DFT results

SiO₂(101) (α-cristobalite, OSiMe3: 2.4 nm⁻², OH: 2.4 nm⁻²), reacted F2 (split into F (on Si) and CH3F (with CH3 from the slab, with no bond to the surface)), at a coverage of 0.61/nm² by r²SCAN on r²SCAN+rVV10 geometries (remark: one of several forms of this termination; other products may be lower) -> ΔE_vac (adsorbate-covered minus adsorbate-free surface) 0.00 eV
hydroxylated (1̄11) surface of monoclinic HfO₂ with 2.3 terminal and 2.3 bridging OH groups per nm², intact adsorbed (2,4-dimethylpentadienyl)(ethylcyclopentadienyl)ruthenium, at a coverage of 0.76/nm² by r²SCAN on r²SCAN+rVV10 geometries -> ΔE_vac (adsorbate-covered minus adsorbate-free surface) -0.77 eV
adsorbate-free Ge(100) with buckled Ge-Ge dimers in a p(2×2) arrangement, intact adsorbed MeOH, at a coverage of 0.78/nm² by r²SCAN on r²SCAN+rVV10 geometries -> ΔE_vac (adsorbate-covered minus adsorbate-free surface) -0.51 eV
bare (0001) surface of α-Al₂O₃, reacted AlMe2(OiPr) (split into C4H10AlO (on Al and O) and CH3 (on Al)), at a coverage of 0.73/nm² by r²SCAN on r²SCAN+rVV10 geometries (remark: other products may be lower) -> ΔE_vac (adsorbate-covered minus adsorbate-free surface) -0.51 eV